TaMoN in P4/nmm
functional: MVS
density of states within about 0.4 eV of the Fermi level: 0.262 states/eV per atom

Nb5V3Pd in Imm2
functional: r2SCAN
volume: 16 Å³ per atom

TiV2WN2 in Imm2, (100) surface plane, 7.9 Å thick
functional: HSE06
density of states within about 0.2 eV of the Fermi level: 0.389 states/eV per atom

zinc tungstate in P21/c, (001) surface plane, 10.3 Å thick
functional: r2SCAN+rVV10
electron affinity: 4.9 eV